Computed values

When SrHfO3 (perovskite, 8 f.u.) with Ta-for-Hf substitution (×2) and Sr vacancy (×1) (lowest-energy configuration found, zero stress, space group P1, pseudocubic axes a ≤ b ≤ c, single-domain response at 0 K and constant strain) is calculated with PBEsol (remark: the same calculation in r2SCAN+rVV10 missed its lab check; the cell is polar, so this may be a frozen ferroelectric's response), the average static permittivity ⟨εs⟩ is 37.5, the static relative permittivity along the a axis is 37.8, the static dielectric tensor component εbb is 38.8 and the zero-frequency relative permittivity for E ∥ c is 36.0.
When the bond scission of adsorbed COOH that gives COH* and O* on rhodium (211) is calculated with optB88-vdW//rev-vdW-DF2 (remark: not checked against measurements), the reaction energy E_rxn, non-interacting separate adsorbates is 0.09 eV.
We ran HSE06 on r2SCAN geometries on a Zn atom (bonded to 4 O; 3.65 Å from the defect) (the lower in coupling of 2 such) at an O vacancy holding two H (charge +2; as one H on metal and a hydroxyl; the missing O was bonded to 2 Ga and 2 Zn; nearest metals Ga at 1.8 Å, Zn at 2.6 Å, Zn at 2.9 Å, Ga at 3.0 Å and Zn at 3.1 Å) in amorphous Ga-Zn oxide (Ga:Zn = 1:1) (remark: such values missed their lab check; a learned potential made the glass) and found that its ⁶⁷Zn NQCC (C_Q) is -30.6 MHz.
We ran transition-state theory on PBEsol on a lone Mo ad-atom on Ru(10-10) (remark: the same calculation in r2SCAN+rVV10 missed its lab check on barriers) and found that its per-path rate constant for hopping in the direction with the second-lowest barrier at 25 °C is 1.1e-08 s⁻¹, its per-path rate constant for hopping in the direction with the second-lowest barrier at 100 °C is 0.00013 s⁻¹, its per-path rate constant for hopping in the direction with the second-lowest barrier at 250 °C is 5.1 s⁻¹ and its per-path rate constant for hopping in the direction with the second-lowest barrier at 400 °C is 1800 s⁻¹.
When a Ga atom (bonded to 5 O; 3.14 Å from the defect) at an O vacancy holding one H (charge -1; as H on metal; the missing O was bonded to 1 In, 1 Ga and 2 Zn; nearest metals Zn at 1.7 Å, Ga at 2.0 Å, Zn at 2.3 Å, In at 2.5 Å and Zn at 3.2 Å) in low-density non-crystalline InGaZnO4 (mass density 4.75 g/cm³) is calculated with r2SCAN (remark: not checked against measurements; a learned potential made the glass; it may ionize in a larger cell; metals trap two of the electrons, and in HSE06 such forms are almost never as stable as charge +1; without the cell's charged background, about 0.2 eV higher per unit of positive charge; with the core hole its sign may differ), the initial-state contribution to the Ga 1s binding energy shift from the average over Ga atoms in the defect-free film is -0.15 eV and the initial-state contribution to the Ga 1s binding energy shift, referenced to the same atom with no defect present is -0.04 eV.
When the gas-phase reaction [GaMe2Cl]2 → 2 GaMe2Cl is calculated with a collision-limit estimate on CCSD(T)//PBE0-D3(BJ) (remark: not checked against measurements), the common logarithm of an upper bound on the high-pressure-limit rate constant in s⁻¹ at 200 °C is 6.9, the common logarithm of an upper bound on the high-pressure-limit rate constant in s⁻¹ at 300 °C is 8.9 and the common logarithm of an upper bound on the high-pressure-limit rate constant in s⁻¹ at 400 °C is 10.3.
When a freestanding (001)-oriented nonpolar Pbcn ZrO2 thin film with a thickness of 4 cation layers (indices based on a 5.0 × 5.6 × 5.2 Å unit cell, bare surfaces) is calculated with r2SCAN+rVV10 (remark: not checked against measurements; the Pbcn crystal isn't quite a minimum; the film left that phase as it relaxed, and what it became depends on the search), the half the slab's total excess 2D stress along the 5.03 Å lattice vector (tensile positive) is -0.44 N/m, the excess in-plane normal force per unit width per face perpendicular to the 5.03 Å cell edge (positive in tension) is 4.75 N/m and the magnitude of the excess shear force per unit length per face along the 5.03 Å cell edge is 4.33 N/m.
When 1H-TaS2 monolayer, free-standing, with one top-side S point vacancy and one Au atom (at the top of the penetration barrier) is calculated with rev-vdW-DF2, the z − z_mid, with z_mid the mid-plane of the sheet is -0.24 Å, the Au Bader charge is -0.56 e, the local magnetic moment on the Au atom from Hirshfeld partitioning is 0.00 μB, the M_tot is 0 μB, the shortest Au-S distance is 2.50 Å and the shortest Au-Ta distance is 2.51 Å.
We ran PBEsol at r2SCAN's lattice on a defect pair of interstitial lithium and aluminum replacing silicon in quartz (SiO2) (space group No. 154) (C2 geometry, q = 0) and found that its average Al–O bond length over 4 bonds to the defect Al is 1.744 Å.
We ran r2SCAN+rVV10 + SOC on Sn substituting for Se in free-standing monolayer 2H-WSe2 (remark: such values missed their lab check) and found that its (+/0) donor level above the valence band is -0.19 eV, its donor ionization energy (+/0) is 1.61 eV, its position of the +1/0 defect transition level relative to E_vac is -5.28 eV, its acceptor ionization energy (0/−) is 0.85 eV, its (0/−) acceptor level below the conduction band is 0.56 eV and its position of the 0/-1 defect transition level relative to E_vac is -4.24 eV.
When the ligand transfer O* + BBr3 → O-BBr2* + Br*, which hands Br to a top Mo atom (originally bonded to 6 O) on bare α-MoO3(010) (1.29 nm² cell) is calculated with RPBE//r2SCAN+rVV10 (remark: not checked against measurements; a higher saddle may lie on the way; the saddle covers only a later part of the step; the slab may be too thin), the ETS relative to the separated reactants is 1.47 eV.
When the loss of CO from InH3(CO) to give InH3 in the gas phase is calculated with B2GP-PLYP-D3(BJ)//ωB97X-D3(BJ) (remark: not checked against measurements), the bond dissociation energy at 0 K is 0.25 eV.
When an adlayer of N(CH3)2 on Si-terminated TaSi2(10-12) (1.53 nm² cell) is calculated with r2SCAN+rVV10//rev-vdW-DF2 (remark: not checked against measurements), the average formation energy per adsorbate at a coverage of 0.7 nm⁻², relative to gas-phase CH4, NH3 and H2 is 0.73 eV, the average formation energy per adsorbate at a coverage of 1.3 nm⁻², relative to gas-phase CH4, NH3 and H2 is 0.77 eV, the average formation energy per adsorbate at a coverage of 2.0 nm⁻², relative to gas-phase CH4, NH3 and H2 is 0.79 eV, the average formation energy per adsorbate at a coverage of 2.6 nm⁻², relative to gas-phase CH4, NH3 and H2 is 0.95 eV and the average formation energy per adsorbate at a coverage of 3.9 nm⁻², relative to gas-phase CH4, NH3 and H2 is 1.12 eV.
We ran HISS on an O vacancy in amorphous In-Ga-Zn oxide (In:Ga:Zn = 10:1:1) (177-atom sample no. 3, Fermi level at the conduction band minimum, against ½O2) (remark: a learned potential made the glass; not checked against measurements; the highest saddle's energy is only estimated; corrected for the glass's own relaxation) and found that its E_form,min + E_mig (long-range), charge +2 is 3.16 eV.
We ran PBE0-D4//rev-vdW-DF2 on solid Ti(C14H25N2)2(NMe2)2 (C14H25N2 has SMILES CC(=NC1CCCCC1)[N-]C1CCCCC1) (molecular crystal, P21, Z = 2 (primitive cell)) (remark: the same calculation in rev-vdW-DF2 missed its lab check on differences between like compounds) and found that its static-lattice sublimation energy is 137.3 kJ mol⁻¹, its sublimation enthalpy at 298 K from the static energy with a −2RT correction is 132.3 kJ mol⁻¹ and its D4 dispersion contribution to the static sublimation energy is 166.9 kJ mol⁻¹.
When an O atom (neighbours Zn at 1.94 Å (which has 4 O), Zn at 2.05 Å (4 O), Zn at 2.07 Å (4 O), In at 2.30 Å (5 O); 2.68 Å from the defect) at an O vacancy (charge +1; the missing O was bonded to 2 In and 2 Zn; nearest metals Zn at 1.8 Å, Zn at 2.3 Å, In at 2.4 Å, In at 2.6 Å and Zn at 2.8 Å) in amorphous In-Zn oxide (In:Zn = 1:3) is calculated with r2SCAN (remark: a learned potential made the glass; it may ionize in a larger cell; this form is never the stable one in HSE06), the spin-up minus spin-down s-electron count in the atomic PAW sphere is 0.008 electrons and the p-projected spin density integrated over the atomic PAW sphere is 0.028 electrons.
When a Cl atom (bonded to Mo) of intact adsorbed MoCl5 on clean Co(0001) surface (θ = 1.19 nm⁻²) is calculated with RPBE ΔSCF on r2SCAN+rVV10 geometries (remark: its lab check passed, but had no case like this; at best metastable, as a reacted form is lower; a charge-transfer final state, so the main line may lie higher), the Cl 2p3/2 BE (vs. EF, one-point calibration to experiment) is 197.61 eV.
We ran HSE06 on r2SCAN+rVV10 geometries on polar orthorhombic (Pca21) HfO2 with V on 3.12% of the cation sites and N on 1.56% of the anion sites (zero pressure, single Hf31VO63N SQS realization, lowest switching path found with all atoms free to move independently, 32 f.u.) and found that its computed VBM–CBM gap (at the transition state) is 3.8 eV.
When an O atom (bonded to 3 In and 1 Zn; 3.78 Å from the defect) at an O vacancy holding one H (charge +1; as H on metal; the missing O was bonded to 1 In and 3 Zn; nearest metals Zn at 1.9 Å, In at 1.9 Å, Zn at 2.1 Å, Zn at 2.6 Å and Zn at 3.3 Å) in indium zinc oxide (amorphous, 1 In per 1 Zn) is calculated with r2SCAN (remark: such values missed their lab check; a learned potential made the glass), the ¹⁷O quadrupole coupling C_Q (eQV_zz/h) is 2.75 MHz and the asymmetry parameter η of the electric field gradient tensor is 0.73.
When the gas-phase reaction NiHF → Ni + HF is calculated with CCSD(T)//PBE0-D3(BJ) (remark: not checked against measurements; a ground state's spin is unsure; a large T1 diagnostic), the ΔH_298K for the reaction is 126.0 kJ mol⁻¹.
We ran PBEsol on fcc Ca (space group Fm-3m) (r2SCAN structure) and found that its ρ₀λ product (constant mean free path approximation) is 12.4 ×10⁻¹⁶ Ω m².
When the aqueous equilibrium [In(C2H3N3)(H2O)5]³⁺ ⇌ [In(C2H3N3)(OH)(H2O)4]²⁺ + H⁺ (ligand, in any protonation state: 1,2,4-triazole) is calculated with ωB97M-V/SMD//B3LYP-D4 with 12 explicit outer waters (remark: this method missed its lab check; the method's mean absolute error on like measurements is 1.6 log units; a structure keeps a stray imaginary mode), the −log Ka at 25 °C is 3.7 and the standard Gibbs free energy change for the reaction at 25 °C is 21.2 kJ mol⁻¹.
When the GeH⁻ + I dissociation channel of electron attachment to an isolated GeHI molecule is calculated with CCSD(T)//ωB97X-D3(BJ) (remark: not checked against measurements), the thermochemical threshold at 0 K is 1.57 eV.
When rhenium replacing gallium in wurtzite GaN (space group No. 186) is calculated with r2SCAN, the minimum Re–N interatomic distance in charge state +4 is 1.83 Å, the displacement of Re from the lattice site in charge state +4 is 0.04 Å, the minimum Re–N interatomic distance in charge state +3 is 1.89 Å, the displacement of Re from the lattice site in charge state +3 is 0.05 Å, the minimum Re–N interatomic distance in charge state +2 is 1.94 Å and the displacement of Re from the lattice site in charge state +2 is 0.06 Å.